Calculations on trigonal ReTiMoS$_6$ [P3m1] with rVV10 yield a minimum optical phonon frequency ω$_{min}$ at the Γ point (imaginary modes negative) of 25.26 cm⁻¹. With HSE06, we obtain for orthorhombic NbV$_3$Ni$_2$ [Fmm2] a DOS within ~0.2 eV of E$_F$ of 0.769 states/eV per atom.